Simulation summary

Formula	Symmetry	System	Functional	Result
ordered SrCd2Al0.5In0.5Si	C2, monoclinic	-	r²SCAN+SOC	density of states within about 0.2 eV of the Fermi level 0.215 states/eV per atom
SbTe5	P2/m	+1% biaxial strain in the (001) plane	r2SCAN	lowest optical phonon at the zone centre (negative if imaginary) -48.32 cm⁻¹